First-principles data

Formula & Space group & System & Functional & Remark & Result \\
\hline
hexagonal CaAg$_6$Ga$_4$ & P$\bar{6}$m2 & Ge$_{Ga}$ defect (9-fold site), 1 in 12 & r²SCAN & - & substitution energy 0.48 eV \\
MnPt$_2$Se$_6$ & - & Se$_{Pt}$[0] defect in a sheet, 27-atom cell, from the pure elements & r²SCAN & - & formation energy E$_f$ 2.00 eV \\
tetragonal Cr$_2$Pd$_4$AgAu & I4/mmm & - & PBEsol & - & incompressibility 173 GPa \\
triclinic AsNbO$_4$ & P$\bar{1}$ & Sn$_{As}$ defect, 1 in 6 & r²SCAN & doubtful: it includes the strain energy of another functional's geometry & substitution energy 0.71 eV \\
monoclinic BaFeN$_3$ & C2/m & - & r²SCAN & - & atomic volume 19.0 Å^3/atom \\
tetragonal Li$_2$CaZrAs$_4$ & P4mm & As$_{Li}$[0] defect, 32-atom cell, from the pure elements & PBEsol & - & formation energy E$_f$ 1.36 eV \\
hexagonal Sc$_6$RuP$_2$ & P$\bar{6}$2m & (10$\bar{1}$0)-oriented surface, 6.2 Å film & MGGAC & - & electron work function 2.90 eV \\
hexagonal ScAgGa & P$\bar{6}$m2 & - & PBEsol & - & formation energy -0.49 eV atom⁻¹ \\
triclinic MgGaAlSe$_2$TeS & P1 & - & HLE17 & - & m$_e$* 0.31 m_0 \\
La3ZnAl3Si2 & P-62m & (10-10) surface, 18.7 Å film & HISS & doubtful: it includes the strain energy of another functional's geometry & surface formation energy 1.04 J m-2 \\
tetragonal CaMg$_4$Ag$_2$ & P4$_2$/mnm & V$_{Ca}$[0] defect, 28-atom cell & HSE06 & - & average DOS within approximately ±0.4 eV of the Fermi level 0.317 states/eV per atom \\
hexagonal Ag$_3$Zn$_3$Al & P6$_3$/m & (0001)-oriented surface, 8.9 Å film & HSE06 & - & electron work function 4.46 eV \\
Cs2CaCl2I2 & I4/mmm & - & HSE06 & - & lattice constant a 5.507 Å; c lattice constant 19.38 Å; ρ 3.562 g/cm^3; mean NN distance 3.158 Å; shortest interatomic contact 2.754 Å \\
tetragonal SrRh$_2$Zn$_2$ & I4/mmm & - & MACE-MPA-0 (machine-learned potential) & - & elastic modulus C$_{44}$ 36.54 GPa; VRH Poisson's ratio 0.337; longitudinal sound velocity v$_l$ (polycrystalline) 3.894 km/s; polycrystalline shear wave velocity 1.929 km/s; Θ$_D$ (elastic) 238.1 K \\
1T-zirconium ditelluride & P$\bar{3}$m1 & Pd$_{Zr}$ defect, 1 in 9 & rVV10 & - & average DOS within approximately ±0.4 eV of the Fermi level 0.394 states/eV per atom \\
Ga3BP4 & Amm2 & neutral P interstitial, 32-atom cell & LDA & doubtful & M$_{tot}$ per cell 0.454 μ_B; largest local spin magnetic moment μ$_{spin}$ 0.150 μ_B \\